Zr$_{5}$Te$_{6}$ [P$\bar{3}$m1] by HSE06 -> density of states within about 0.4 eV of the Fermi level 0.418 states/eV per atom
CaLaPt$_{2}$Ni$_{6}$B$_{2}$ [P6/mmm] by PBEsol -> density of states within about 0.4 eV of the Fermi level 0.433 states/eV per atom